Computed values

Formula	Space group	Functional	Result	experiment
NbMoO2	P2_1/c	r²SCAN	mass per unit volume 7.24 g cm⁻³; signed distance to the hull of all other phases (positive above) 149 meV/atom; atomization energy per atom 6.38 eV/atom; density of states at the Fermi level 0.24 per eV per atom	-
ScIn3O6	Ibca	r²SCAN	mass per unit volume 6.29 g cm⁻³; atomization energy per atom 5.16 eV/atom	-
yttrium arsenate	Cmcm	r²SCAN	mass per unit volume 4.36 g cm⁻³; signed distance to the hull of all other phases (positive above) 105 meV/atom; atomization energy per atom 5.57 eV/atom	YAsO4 (chernovite, I41/amd): density 4.866 g/cm³ (single crystal, calculated from X-ray cell)
YBiSnO6	P-31c	r2SCAN+rVV10	mass per unit volume 6.95 g cm⁻³; signed distance to the hull of all other phases (positive above) 65 meV/atom; atomization energy per atom 5.17 eV/atom	-